DFT results

DFT (LDA) run on tetragonal Mg₂CdZn₂Te₅ in I-4m2 finished: directionally averaged hole effective mass (harmonic mean) = 0.258 mₑ
DFT (PBEsol) run on Li, (0001)-oriented film, about 15 Å thick, with Mg for the outermost Li finished: average DOS within approximately ±0.2 eV of the Fermi level = 0.528 states/eV per atom
DFT (r2SCAN) run on hexagonal PtTe in P6₃/mmc, substitutional Mn on the Pt site (MnPt), 1 in 16 finished: average DOS within approximately ±0.4 eV of the Fermi level = 0.504 states/eV per atom, spin polarization near the Fermi level = 0.45 %, cell spin magnetic moment = 4.345 μ_B, largest single-site spin moment (m_max) = 4.138 μ_B
hybrid DFT (HSE06) run on tetragonal TaNb₂Ge₂ in P4/mbm, substitutional Al on the Ge site (AlGe), 1 in 12 finished: substitutional energy = -0.04 eV
EAM (force field) run on tetragonal Co₂CuAl₄ in I4/mmm finished: elastic stiffness coefficient c44 = 45.13 GPa, Poisson's ratio from the Hill-averaged bulk and shear moduli = 0.344, longitudinal wave velocity of the polycrystalline aggregate = 5.282 km/s, S-wave velocity of the polycrystalline material = 2.575 km/s, θ_D from elastic constants = 355.4 K
r2SCAN+D3(BJ) run on Sc4CN in C2/m, (010) surface, 6.5 Å film finished: E_surf = 2.19 J/m²
hybrid DFT (HSE06) run on Mg4Au3Cu in R-3m, (11-20) surface, 9.1 Å film finished: average DOS within approximately ±0.2 eV of the Fermi level = 0.310 states/eV per atom
SG4 run on LaIr2Ga2 in I4/mmm, Pb substituting for Ga, 1 in 10 (remark: doubtful: it includes the strain energy of another functional's geometry) finished: substitutional energy = 1.73 eV
mBEEF run on orthorhombic Li₃RhH₄ in Cmcm, neutral native Li interstitial (Liᵢ), 48-atom cell, from the pure elements (remark: doubtful: it includes the strain energy of another functional's geometry) finished: formation enthalpy = -0.11 eV
hybrid DFT (HSE06) run on LaHf2Pd9 in P4/mmm, neutral Pd vacancy (site 3 of 4), 24-atom cell finished: average DOS within approximately ±0.4 eV of the Fermi level = 0.114 states/eV per atom
DFT (r2SCAN) run on Ba4ScBi3O12 in Im-3m finished: average DOS within approximately ±0.4 eV of the Fermi level = 0.148 states/eV per atom
r2SCAN+SOC run on hexagonal Sc₃IrRh₂Sn₃ in P-62m, (10-10) face, 19.2 Å film finished: vacuum work function = 4.05 eV
DFT (PBEsol) run on hexagonal TiCo₆Sn₆ in P6/mmm, (10-11) face, 8.0 Å film (remark: doubtful) finished: vacuum work function = 4.54 eV
DFT (r2SCAN) run on tetragonal Zr₄GeSi in P4/mcc, neutral Kr interstitial (Krᵢ), 24-atom cell, from the pure elements finished: formation enthalpy = 9.19 eV
DFT (LDA) run on La4Ag3Cu in P4/mmm, (110) surface, 13.1 Å film (remark: doubtful: it includes the strain energy of another functional's geometry) finished: E_surf = 0.92 J/m²
r2SCAN+SOC run on rhombohedral CaAuAl₄Ge₂ in R-3m, neutral missing Ge atom (VGe), 32-atom cell, from the pure elements finished: formation enthalpy = 2.16 eV
HSE12s run on orthorhombic SrCu₂O₃ in Cmmm, substitutional F on the O site (FO) (3-fold site), 1 in 18 finished: average DOS within approximately ±0.4 eV of the Fermi level = 0.240 states/eV per atom
HSE12s run on orthorhombic TiCo₆Al₅ in Cmmm, neutral Al antisite on the Co site (AlCo) (next to 7 Al and 1 Ti), 36-atom cell finished: spin polarization near the Fermi level = -39.03 %, cell spin magnetic moment = 17.42 μ_B, largest single-site spin moment (m_max) = 1.591 μ_B
BEEF-vdW run on Sc3As2Te in I4/mmm, neutral Te-on-As antisite, 30-atom cell finished: average DOS within approximately ±0.4 eV of the Fermi level = 0.416 states/eV per atom
DFT (PBEsol) run on hexagonal IrNi₅ in P-62m, (10-10) face, 7.5 Å film finished: E_surf = 2.50 J/m²
DFT (PBEsol) run on monoclinic YInGeS₄ in P2₁, substitutional Cl on the S site (ClS) (site 1 of 4), 1 in 16 finished: cell spin magnetic moment = 1 μ_B, largest single-site spin moment (m_max) = 0.193 μ_B
vdW-DF2 run on triclinic Sc₆P₂As₃Sb in P-1, substitutional Te on the As site (TeAs) (site 1 of 2), 1 in 9 (remark: doubtful: it includes the strain energy of another functional's geometry) finished: substitutional energy = 0.52 eV
hybrid DFT (HSE06) run on tetragonal AgCuPS₄ in I-4, neutral missing Ag atom (VAg), 35-atom cell, from the pure elements (remark: doubtful: it includes the strain energy of another functional's geometry) finished: formation enthalpy = 1.55 eV
PET-OMAD-S+D3(BJ) (machine-learned potential) run on trigonal GaAl₃B₂As₆ in P3m1, substitutional Sn on the As site (SnAs) (site 6 of 6), 1 in 18 finished: substitutional energy = 1.68 eV
MS2 run on cubic MgZnPt₆ in Fm-3m finished: average DOS within approximately ±0.4 eV of the Fermi level = 0.718 states/eV per atom
HSEsol run on Ag5Al2 in I4/mmm, (110) surface, 8.7 Å film (remark: doubtful: it includes the strain energy of another functional's geometry) finished: E_surf = 1.07 J/m²
HSEsol run on orthorhombic AuSbTe₂ in Cmmm finished: average DOS within approximately ±0.4 eV of the Fermi level = 0.400 states/eV per atom
hybrid DFT (HSE06) run on orthorhombic YWN₃ in Ama2, (100) face, 3.7 Å film finished: calculated bandgap = 2.39 eV
MACE-MPA-0 (machine-learned potential) run on orthorhombic La₂SnSe₅ in Pbam, (100) face, 12.1 Å film finished: E_surf = 0.31 J/m²
DFT (r2SCAN) run on orthorhombic La₅SnGe₂ in Fmmm, neutral missing La atom (VLa) (8-fold site), 32-atom cell, from the pure elements finished: formation enthalpy = 1.64 eV
DFT (r2SCAN) run on tetragonal Zr₂Ti₂GeSi in P4mm, neutral Ti antisite on the Zr site (TiZr) (next to 1 Ge and 4 Si), 24-atom cell finished: average outward displacement of the defect's nearest neighbors = -0.042 angstrom, largest displacement magnitude among host-lattice atoms = 0.045 angstrom
B3PW91 run on monoclinic CaCr₂Se₄ in P2/m, neutral missing Se atom (VSe) (3-fold site), 28-atom cell finished: calculated occupied-unoccupied gap = 1.033 eV, cell spin magnetic moment = 26 μ_B, largest single-site spin moment (m_max) = 3.622 μ_B